{"formula": "P31c Si3N4(10-10) on Fm-3m AgCl(100), fit 2", "xc": "r²SCAN+rVV10", "work of separation W_sep [J/m^2]": 1.02, "shortest interfacial contact distance [Å]": 2.07, "interface dipole potential step ΔV [eV]": -0.0833}
{"formula": "Mg2Ge(110) on top of Si(110), fit 4", "xc": "r²SCAN+rVV10", "work of separation W_sep [J/m^2]": 1.92, "shortest interfacial contact distance [Å]": 2.45, "interface dipole potential step ΔV [eV]": -1.13}
{"formula": "Pnma SrSnO3(001) on Fd-3m Ge(110), fit 2", "xc": "r²SCAN+rVV10", "work of separation W_sep [J/m^2]": 1.68, "shortest interfacial contact distance [Å]": 1.82, "interface dipole potential step ΔV [eV]": -0.768}
{"formula": "InAs(110) on top of Na2Se(111)", "xc": "r²SCAN+rVV10", "work of separation W_sep [J/m^2]": 0.306, "shortest interfacial contact distance [Å]": 2.79, "interface dipole potential step ΔV [eV]": 1.38}
{"formula": "Ag(111) on top of FeSe2(001), fit 3", "xc": "r²SCAN+rVV10", "remark": "this method failed a lab check: work of separation", "work of separation W_sep [J/m^2]": 1.37}
{"formula": "Fm-3m AgCl(111) on R-3m SrUO4(01-12)", "xc": "r²SCAN+rVV10", "work of separation W_sep [J/m^2]": 0.685, "shortest interfacial contact distance [Å]": 2.23, "interface dipole potential step ΔV [eV]": 1.19}
{"formula": "I4/mcm Mo2B(211) on Pnma NiSi(011)", "xc": "r²SCAN+rVV10", "work of separation W_sep [J/m^2]": 3.90, "shortest interfacial contact distance [Å]": 2.08, "contact potential difference Φ(film) − Φ(substrate) [eV]": 0.0162}
{"formula": "Ta2C(0001) on top of BaMg2Sb2(0001)", "xc": "r²SCAN+rVV10", "remark": "this method failed a lab check: work of separation", "work of separation W_sep [J/m^2]": 2.12}
{"formula": "Ba(110)/ZrN(110) interface", "xc": "r²SCAN+rVV10", "work of separation W_sep [J/m^2]": 2.01, "work of adhesion (capped at twice the metal surface energy) [J/m^2]": 0.798, "equilibrium wetting angle θeq [°]": 0, "vertical distance across the interface [Å]": 2.34}
{"formula": "Pt(111) on top of ZnGeO3(0001)", "xc": "r²SCAN+rVV10", "remark": "this method failed a lab check: work of separation", "work of separation W_sep [J/m^2]": 1.36}
{"formula": "Fm-3m Ag(110) on Pnma LaFeO3(100)", "xc": "r²SCAN+rVV10", "remark": "this method failed a lab check: work of separation", "work of separation W_sep [J/m^2]": 1.02}
{"formula": "TiO2(110) (P4_2/mnm) on top of CdGeAs2(101)", "xc": "r²SCAN+rVV10", "work of separation W_sep [J/m^2]": 0.449, "shortest interfacial contact distance [Å]": 2.33, "interface dipole potential step ΔV [eV]": 0.390}